crystal  functional  remark  result
amorphous C54H26Si20 at 1.998 g/cm³  r2SCAN+rVV10  a learned potential made the glass  Young's modulus 115 GPa; mean bond length 1.744 Å; formation energy 0.254 eV/atom; pressure -0.019 GPa
Si₂₂C₅₈H₂₀ glass (density 1.798 g/cm³)  r2SCAN+rVV10  a learned potential made the glass  Young's modulus 101 GPa; mean coordination 3.41; mean bond length 1.739 Å; formation energy 0.321 eV/atom; pressure -1.1 GPa
amorphous silicon-boron (42 at.% Si and 58 at.% B, 2.137 g/cc)  r2SCAN+rVV10  a learned potential made the glass  Young's modulus 146 GPa; mean coordination 4.95; mean bond length 1.996 Å; formation energy 0.326 eV/atom; pressure -4.5 GPa
amorphous C58H42 at 1.624 g/cm³  r2SCAN+rVV10  a learned potential made the glass  Young's modulus 81.3 GPa; mean coordination 3.28; mean bond length 1.440 Å; formation energy 0.118 eV/atom; pressure 3.0 GPa
Si₆₀C₁₃H₂₇ glass (density 1.908 g/cm³)  r2SCAN+rVV10  a learned potential made the glass  Young's modulus 72.9 GPa; mean coordination 3.91; mean bond length 2.273 Å; formation energy 0.197 eV/atom; pressure -1.6 GPa
a-SiCNH (atomic ratio Si:C:N:H = 27:24:5:44, 2.142 g/cc)  r2SCAN+rVV10  a learned potential made the glass  Young's modulus 123 GPa; mean bond length 1.861 Å; formation energy -0.136 eV/atom; pressure 2.2 GPa
a-SiBCH (atomic ratio Si:B:C:H = 10:8:56:26, 2.623 g/cc)  r2SCAN+rVV10  a learned potential made the glass  Young's modulus 295 GPa; mean bond length 1.650 Å; formation energy 0.343 eV/atom; pressure 16 GPa
a-SiH (atomic ratio Si:H = 68:32, 1.885 g/cc)  r2SCAN+rVV10  a learned potential made the glass  Young's modulus 59.8 GPa; mean coordination 4.00; mean bond length 2.351 Å; formation energy 0.199 eV/atom; pressure 0.12 GPa
amorphous Si79N11H10 at 2.235 g/cm³  r2SCAN+rVV10  a learned potential made the glass  Young's modulus 106 GPa; mean coordination 3.87; mean bond length 2.255 Å; formation energy 0.0688 eV/atom; pressure -1.0 GPa
a-SiNH (atomic ratio Si:N:H = 71:23:6, 2.285 g/cc)  r2SCAN+rVV10  a learned potential made the glass  Young's modulus 124 GPa; mean coordination 3.71; mean bond length 2.140 Å; formation energy -0.209 eV/atom; pressure -3.8 GPa
a-Si0.47N0.43O0.1 (2.877 g/cc)  r2SCAN+rVV10  a learned potential made the glass  Young's modulus 214 GPa; mean bond length 1.804 Å; formation energy -1.17 eV/atom; pressure -1.9 GPa
Si₂₀C₆₁H₁₉ glass (density 2.383 g/cm³)  r2SCAN+rVV10  a learned potential made the glass  Young's modulus 211 GPa; mean coordination 3.57; mean bond length 1.727 Å; formation energy 0.347 eV/atom; pressure 2.5 GPa
amorphous silicon-boron-carbon (18 at.% Si, 67 at.% B and 15 at.% C, 2.455 g/cc)  r2SCAN+rVV10  a learned potential made the glass  Young's modulus 251 GPa; mean coordination 4.98; mean bond length 1.842 Å; formation energy 0.297 eV/atom; pressure -3.6 GPa
a-BCH (atomic ratio B:C:H = 25:48:27, 2.007 g/cc)  r2SCAN+rVV10  a learned potential made the glass  Young's modulus 180 GPa; mean coordination 3.66; mean bond length 1.568 Å; formation energy 0.248 eV/atom; pressure 4.2 GPa
a-SiBH (atomic ratio Si:B:H = 85:5:10, 2.246 g/cc)  r2SCAN+rVV10  a learned potential made the glass  Young's modulus 108 GPa; mean bond length 2.321 Å; formation energy 0.256 eV/atom; pressure 0.93 GPa
a-SiH (atomic ratio Si:H = 95:5, 2.243 g/cc)  r2SCAN+rVV10  a learned potential made the glass  Young's modulus 110 GPa; mean bond length 2.362 Å; formation energy 0.263 eV/atom; pressure -0.60 GPa
amorphous Si63C29N8 at 2.592 g/cm³  r2SCAN+rVV10  a learned potential made the glass  Young's modulus 192 GPa; mean bond length 2.038 Å; formation energy 0.101 eV/atom; pressure -6.0 GPa
amorphous Si58H15C14B13 at 1.953 g/cm³  r2SCAN+rVV10  a learned potential made the glass  Young's modulus 86.2 GPa; mean coordination 3.89; mean bond length 2.163 Å; formation energy 0.302 eV/atom; pressure -3.4 GPa
a-SiBNH (atomic ratio Si:B:N:H = 14:64:7:15, 2.358 g/cc)  r2SCAN+rVV10  a learned potential made the glass  Young's modulus 229 GPa; mean coordination 5.38; mean bond length 1.816 Å; formation energy 0.0607 eV/atom; pressure 4.4 GPa
amorphous C89H11 at 2.310 g/cm³  r2SCAN+rVV10  a learned potential made the glass  Young's modulus 295 GPa; mean coordination 3.22; mean bond length 1.453 Å; formation energy 0.485 eV/atom; pressure 2.7 GPa
a-SiNH (atomic ratio Si:N:H = 57:17:26, 2.455 g/cc)  r2SCAN+rVV10  a learned potential made the glass  Young's modulus 119 GPa; mean coordination 3.79; mean bond length 2.092 Å; formation energy -0.128 eV/atom; pressure 5.6 GPa
a-BCNH (atomic ratio B:C:N:H = 10:56:8:26, 2.600 g/cc)  r2SCAN+rVV10  a learned potential made the glass  Young's modulus 388 GPa; mean coordination 3.53; mean bond length 1.497 Å; formation energy 0.227 eV/atom; pressure 20 GPa
amorphous C56Si38H6 at 2.234 g/cm³  r2SCAN+rVV10  a learned potential made the glass  Young's modulus 177 GPa; mean bond length 1.844 Å; formation energy 0.372 eV/atom; pressure -4.9 GPa
a-CH (atomic ratio C:H = 63:37, 1.638 g/cc)  r2SCAN+rVV10  a learned potential made the glass  Young's modulus 81.7 GPa; mean coordination 3.22; mean bond length 1.443 Å; formation energy 0.175 eV/atom; pressure 1.8 GPa
amorphous C51Si31H18 at 2.512 g/cm³  r2SCAN+rVV10  a learned potential made the glass  Young's modulus 231 GPa; mean bond length 1.840 Å; formation energy 0.209 eV/atom; pressure -1.3 GPa
amorphous silicon-carbon-nitrogen (29 at.% Si, 35 at.% C and 36 at.% N, 2.783 g/cc)  r2SCAN+rVV10  a learned potential made the glass  Young's modulus 248 GPa; mean coordination 3.30; mean bond length 1.674 Å; formation energy -0.339 eV/atom; pressure -3.1 GPa
a-Si0.58N0.33O0.09 (2.595 g/cc)  r2SCAN+rVV10  a learned potential made the glass  Young's modulus 155 GPa; mean coordination 3.45; mean bond length 1.937 Å; formation energy -0.860 eV/atom; pressure -2.0 GPa
a-BCH (atomic ratio B:C:H = 58:34:8, 2.696 g/cc)  r2SCAN+rVV10  a learned potential made the glass  Young's modulus 428 GPa; mean coordination 4.92; mean bond length 1.674 Å; formation energy 0.372 eV/atom; pressure 16 GPa
a-SiNH (atomic ratio Si:N:H = 68:12:20, 2.412 g/cc)  r2SCAN+rVV10  a learned potential made the glass  Young's modulus 114 GPa; mean coordination 3.88; mean bond length 2.193 Å; formation energy 0.0121 eV/atom; pressure 3.7 GPa
amorphous Si at 2.215 g/cm³  r2SCAN+rVV10  a learned potential made the glass  Young's modulus 114 GPa; mean coordination 3.97; mean bond length 2.373 Å; formation energy 0.258 eV/atom; pressure -1.9 GPa
amorphous B76H24 at 1.964 g/cm³  r2SCAN+rVV10  a learned potential made the glass  Young's modulus 204 GPa; mean coordination 6.09; mean bond length 1.778 Å; formation energy 0.105 eV/atom; pressure 3.9 GPa